Calculations on Mg2GaCr3S8 (R-3m) with r2SCAN meta-GGA yield a density of 3.31 g cm⁻³, a formation energy with respect to competing phases of 28 meV per atom and a crystal binding energy relative to isolated atoms of 4.05 eV/atom.
Calculations on LiScSb (P4/nmm) with r2SCAN+rVV10 yield a magnetization M of 0.00 Bohr magnetons per atom.
Calculations on spinel ZFO (start: r²SCAN) with DFT (r2SCAN) yield an energy gap E_g of the r²SCAN calculation used as input to G₀W₀ of 1.29 eV.
Calculations on BaLa2O5Zn (I4/mcm) with the study of doping limits (r2SCAN, against HSE06's band edges) yield a Fermi-level limit for hole doping, measured upward from the top of the valence band of 0.92 eV.
With HSEsol, we obtain for AlBi3O36Ta12 (Cm) a formation energy of -2.72 eV/atom.
With r2SCAN meta-GGA, we obtain for B2Ta3 (P4/mbm) (face: (2 0 1), rich: B) a surface formation energy of the most stable termination of the (201) facet at the upper limit of the boron chemical potential of 3.26 J/m^2.
Calculations on Ir2SiTb2 (101) (C2/c) with r2SCAN meta-GGA yield an electron work function of 3.61 eV.
With r2SCAN meta-GGA, we obtain for Rh2Y2Zn (Immm) a density of 7.54 g cm⁻³, a formation energy with respect to competing phases of -14 meV per atom, a crystal binding energy relative to isolated atoms of 4.93 eV/atom and a density of states at the Fermi energy of 0.49 per eV per atom.
With an optimally tuned hybrid (PBE-based), we obtain for Al2MgTe4 (I-4) a tuned short-range exact-exchange admixture of 38.3 % and a second central moment of the Wannier function used in the tuning procedure of 2.92 Å².
Calculations on Ga2Se5 (001) (C2/m) with r2SCAN+rVV10 yield a surface energy γ of 0.19 J/m^2.
Calculations on OZr2 (110) (Pbcn) with the study of adsorption in HSE06+D4 (starting from r2SCAN's structures) yield a H* adsorption energy ΔE_ads (hybrid DFT, HSE06+D4) of -0.94 eV.
Calculations on the (102) surface of Cu2BeSnTe4 (I-42m) with r2SCAN+rVV10 yield an electron work function of 5.24 eV.
Calculations on ordered GeTe0.5Se0.5 (21-34) (R-3m) with r2SCAN+rVV10 yield a surface energy γ of 0.39 J/m^2.
With r2SCAN, against HSE06's band edges, we obtain for O at an interstitial site (O_i) in AsMg2N3 (Cmc21) a donor ionization energy of 3.02 eV, an E_A − E_V of 2.79 eV and a deepest defect level measured from the nearest band edge of 1.31 eV.
With r2SCAN+U, we obtain for sodium manganese silicate (Pc) a formation energy of -2.48 eV/atom.
With r2SCAN meta-GGA, we obtain for CsDyS4Si (P212121) (remark: 4f moments left out) a magnetization M of 0.00 Bohr magnetons per atom.
With r2SCAN+U, we obtain for Li6Ni9O32P8 (P-1) an incompressibility of 112 GPa.
With MS2, we obtain for Hg9Ru9Sc17 (Cm) a magnetization M of 0.00 Bohr magnetons per atom.
Calculations on CrO4Ra (112) (I41/a) (no spin) with r2SCAN meta-GGA yield an ionization potential (IP) of 6.99 eV.
With r2SCAN meta-GGA, we obtain for GaNb4Ni (332) (P4/mcc) (no spin) an electron work function of 4.24 eV.
With r2SCAN meta-GGA, we obtain for Pd2SbSr2 (101) (C2/c) an electron work function of 3.21 eV.
Calculations on AuN40Si29 (P1) with r2SCAN meta-GGA yield an incompressibility of 238 GPa.
Calculations on PbMg3Cd8Zn4Te16 (I-4) with HSEsol yield a formation energy of -0.60 eV/atom.
With HSE06 hybrid DFT, we obtain for GeSc2Te4 (C2/m) a formation energy of -1.01 eV/atom.